First-principles data

When a nanosheet of GaS (R-3m) (1L) is calculated with DFT-LDA (remark: doubtful: it includes the strain energy of another functional's geometry), the cleavage energy is 0.15 J m⁻².

We ran DFT (PBE) on a neutral Al-on-Ta antisite in HfTaAlC (P-3m1) (32-site supercell) and found that its electronic density of states near the Fermi level (within about 0.4 eV) is 0.339 states/eV per atom.

When a neutral Pt vacancy defect in B19 TiPt (Pmma) (32-site supercell) is calculated with r2SCAN meta-GGA, the average outward displacement of the defect's nearest neighbors is -0.032 Å and the maximum host-atom displacement is 0.127 Å.

When the (001) surface of Mg2LaNi (Cmcm) (12.4 Å thin film) is calculated with r2SCAN meta-GGA, the electronic density of states near the Fermi level (within about 0.2 eV) is 0.467 states/eV per atom.

We ran revPBE+D3(BJ) on As substituting for S (3-fold site) in a sheet of Bi4S3Te3 (1 in 6) (remark: doubtful: the moment doesn't fit the electron count, so bands are partly filled on this k-mesh) and found that its cell spin magnetic moment is 0.697 Bohr magnetons and its largest atomic spin magnetic moment is 0.086 Bohr magnetons.

We ran DFT (PBEsol) on a Te atom occupying a Sb lattice site in Na9Sb2P (C2/m) (1 out of 4) and found that its substitutional energy is -0.36 eV.

When a nanosheet of 3R-GaSe (thickness of 3 layers) is calculated with PET-OMat-S+D3(BJ) (machine-learned potential), the cleavage energy is 0.32 J m⁻².

When the (001) surface of BaNi2As2 (C2/m) (3.9 Å thin film) is calculated with DFT (PBE), the electronic density of states near the Fermi level (within about 0.2 eV) is 0.552 states/eV per atom.

When a neutral Ba vacancy defect in C15 Laves phase BaPd2 (Fd-3m) (24-site supercell) is calculated with DFT (PBEsol), the electronic density of states near the Fermi level (within about 0.4 eV) is 0.327 states/eV per atom.

When the (11-20) surface of ordered In0.5Al0.5Sb (R3m) (9.1 Å thin film) is calculated with DFT (PBE), the electron affinity is 3.89 eV.

We ran DFT (PBEsol) on the (001) surface of CoTa2O6 (P4_2/mnm) (4.5 Å thin film) and found that its specific surface energy is 2.89 J m⁻².

We ran PET-OMat-S (machine-learned potential) on a Sb atom occupying a Mo lattice site (site 1 of 3) in ordered MoS0.5Se1.5 (P-6m2) (1 out of 12) (remark: doubtful: it includes the strain energy of another functional's geometry) and found that its substitutional energy is 4.49 eV.

We ran HSEsol on the (001) surface of MgTe (Fm-3m) (14.9 Å film) and found that its IP is 5.45 eV.

We ran DFT (PBE) on a neutral C vacancy defect (site 4 of 5) in MoSi4C5 (P3m1) (40-site supercell) (remark: doubtful: the average over energy may be far from the value at the Fermi level itself, and can even change the other way) and found that its electronic density of states near the Fermi level (within about 0.4 eV) is 0.261 states/eV per atom.

When a Bi atom occupying a Pt lattice site in PdPtSTe (Pmm2) (12.5% Bi substitution) is calculated with DFT (PBEsol), the unit-cell edge length a is 3.700 Å, the lattice constant b is 3.708 Å, the lattice constant c is 6.509 Å, the average distance from the impurity site to the 4 nearest atoms is 2.789 Å and the relative change in volume per atom is 1.250 %.

We ran DFT (PBEsol) on a neutral B-on-Fe antisite in calcite-type FeBO3 (relative to the pure elements, supercell of 40 atoms) and found that its formation enthalpy is -0.33 eV.

When SiSn (Pmma) is calculated with RPBE, the electronic density of states near the Fermi level (within about 0.4 eV) is 0.100 states/eV per atom.

When Ge substituting for Al (site 3 of 6) in Al2PAs (P3m1) (1 in 24) is calculated with DFT (PBE) (remark: doubtful: the moment doesn't fit the electron count, so bands are partly filled on this k-mesh), the cell spin magnetic moment is 0.556 Bohr magnetons and the largest atomic spin magnetic moment is 0.060 Bohr magnetons.

When an As atom occupying a Se lattice site in zinc-blende HgSe (F-43m) (1 out of 16) is calculated with MACE-MPA-0 (machine-learned potential), the substitutional energy is 0.85 eV.

We ran WC on LaAlRu (Imma) (remark: doubtful: it includes the strain energy of another functional's geometry) and found that its energy relative to the composition-weighted average of LaRu2 and LaAl2 in their Fd-3m forms is -147.4 meV per atom.

We ran DFT (PBEsol) on SmY (P-6m2) and found that its largest atomic spin magnetic moment is 6.008 Bohr magnetons.

When a nanosheet of Ga2Se2Te (R-3m) (thickness of 3 layers) is calculated with optB88-vdW, the electronic density of states near the Fermi level (within about 0.2 eV) is 0.284 states/eV per atom.

When the (010) surface of Ti2N2O (Cmc2_1) (6.0 Å thin film) is calculated with DFT (PBEsol), the theoretical min. direct gap is 2.204 eV.

We ran r2SCAN meta-GGA on a Ge atom occupying an As lattice site in Ga3As2P (I-4m2) (1 out of 10) and found that its unit-cell edge length a is 3.962 Å, its lattice constant c is 16.75 Å, its average distance from the impurity site to the 4 nearest atoms is 2.409 Å and its relative change in volume per atom is 0.130 %.